## aqueous [FeF(H2O)5]²⁺, octahedral, sextet
ωB97M-V/SMD//B3LYP-D4 with no outer waters results
WBI(Fe–F): 0.53
min. Fe–O(aqua) Wiberg bond order (WBO): 0.20
max Wiberg BO for Fe–aqua bonds: 0.24

## elementary step Ru(C6H6)* + * → Ru* + C6H6* on Ru(10-15)
optB88-vdW//rev-vdW-DF2 results
remark: this method puts whole depositions too far uphill
energy change of the surface reaction, each species adsorbed on its own: 0.22 eV

## gaseous dmap⁻, singlet, anion of: 1-dimethylamino-2-propoxyl radical
ωB97X-D3(BJ) results
zero point energy (ZPE): 4.563 eV

## clean TiN(100) surface, C atom (bonded to H and 2 C; one of 3 alike) of intact adsorbed benzaldehyde, coverage 0.86 per nm²
r2SCAN on r2SCAN+rVV10 geometries results
atoms-in-molecules (AIM) charge on C in the ground state: -0.11 e
Bader charge on core-ionised C, counting the hole's positive charge: -1.26 e
Bader electrons gained by the adsorbate upon core-hole creation (overestimates the charge transfer): 0.77
difference between the highest and lowest initial-state C 1s shifts of like atoms: 0.35 eV

## amorphous In-Ga-Zn oxide (In:Ga:Zn = 10:1:1), Ga atom (bonded to 5 O; 3.23 Å from the defect) at interstitial H (charge -1; as H on metal; nearest metals In at 1.8 Å, In at 2.0 Å, Ga at 3.2 Å, In at 3.3 Å and Zn at 3.5 Å)
r²SCAN results
remark: not checked against measurements; a learned potential made the glass; usually not the lowest form at this charge; without the cell's charged background, about 0.2 eV higher per unit of positive charge; with the core hole its sign may differ
Ga 1s binding energy shift without final-state effects, relative to the Ga average in the defect-free film: -0.09 eV
initial-state Ga 1s core-level shift (CLS) from the same atom's binding energy in the pristine structure: -0.08 eV

## amorphous InGaZnO4, Zn atom (bonded to 4 O; 2.35 Å from the defect) at interstitial H (charge +1; as a hydroxyl; nearest metals Zn at 2.3 Å, Zn at 2.6 Å, Zn at 2.6 Å, Zn at 2.7 Å and Ga at 2.8 Å)
r²SCAN results
remark: such values missed their lab check; a learned potential made the glass
C_Q(⁶⁷Zn): -17.5 MHz
ηQ: 0.65

## c-silicon, substitutional C paired with substitutional Pt, charge -1, spin 1/2, about Cs symmetry
DD-PBE0 on HSE06 geometries results
N↑ − N↓ summed over all C atoms: 0.02 electrons
N↑ − N↓ summed over all Pt atoms: 0.22 electrons
N↑ − N↓ summed over all Si atoms: 0.76 electrons

## gaseous Nb(SH)3, name: tris(sulfanyl)niobium
PBE0-D3(BJ)//ωB97X-D3(BJ) results
remark: the singlet is spin-contaminated, so the true gap is probably about twice this; the neutral has a lower form
singlet–triplet electronic energy gap (ES − ET): 0.31 eV

## alpha-alumina, Au interstitial, net spin 1 μB at charge 0 and 0 μB at charge -1
HSE06 results
remark: one charge is never the lowest (negative U); such energies were too low in their lab check
vertical emission energy for recombination of a conduction band electron with the defect in charge state 0: 1.22 eV
Franck-Condon photoionization energy for electron release from charge -1: 4.38 eV
vertical emission energy for recombination of a valence band hole with the defect in charge state -1: 3.73 eV
vertical hole photoionization energy of the defect in charge state 0: 6.89 eV

## the reactant complex of the gas-phase protolysis MoCl5 + (CH3)3CNH2 → Mo((CH3)3CNH)Cl4 + HCl, doublet
PW6B95-D3(BJ)//ωB97X-D3(BJ) results
remark: not checked against measurements
H − H(separated reactants) at 298 K: -114.7 kJ/mol

## Si dangling orbital (•Si≡Ge2O) in the near-interface region of HfO2/SiO2 on (001)-oriented Si0.75Ge0.25 strained to the Si lattice, 0.4 Å into the Si0.75Ge0.25 from interface 4, the lower (001) face of Si0.75Ge0.25 against SiO2, total charge 0, reaction: Si-H + H2O → Si-OH + H2
RPBE results
remark: one path at one site in one model; the products have a lower arrangement; not checked against measurements
reverse barrier: 1.37 eV
ΔE = E_final − E_initial: 0.91 eV

## RuO4 adsorbed on the clean Ir(111) surface, coverage 0.98 per nm², intact
vdW-DF2 results
remark: at best metastable, as a reacted form is lower in r2SCAN+rVV10
d_min(Ru_ads-Ir_surf): 2.67 angstrom

## B2 adsorbed on Si-terminated MnP-type RhSi(011) (axes b < a < c)
r2SCAN+rVV10//rev-vdW-DF2 results
remark: the same calculation in rev-vdW-DF2 missed its lab check
formation energy (reference species: BH3(g), H2(g)): -0.50 eV

## gas-phase reaction e + Al(NCO)3 → NCO⁺ + Al(NCO)2 + 2e
r2SCAN-D4//ωB97X-D3(BJ) results
remark: not checked against measurements
thermochemical threshold at 0 K: 16.84 eV

## Si4O5N2 on Si(001), Si atom (bonded to 3 Si at 2.38 to 2.40 Å; 3.7 Å from the defect's centre; 3.2 Å into the Si from the interface) at a Si vacancy (charge -2; 0.6 Å into the Si from the interface) in a stack
HSE06 ΔSCF results
remark: atoms' shifts narrowly missed their lab check; one small model of the interface; atoms move off their sites; the frozen core made Si's shifts 12% too large in test molecules; not converged with the cell's size
EB(Si 2p, with defect) − EB(Si 2p, same atom without defect): -1.29 eV

## beta-silicon nitride, Os atom occupying a Si lattice site, net spin 0 μB at charge 0 and 1 μB at charge -1
r2SCAN + one-dimensional multiphonon theory with HSE06 coupling results
remark: the carrier changes its orbital on the way; other routes probably dominate; such values missed their lab check badly, and real capture can be far faster
hole trapping cross-section at 300 K, direct multiphonon mechanism, trap charge -1 before capture: 7.8e-23 cm²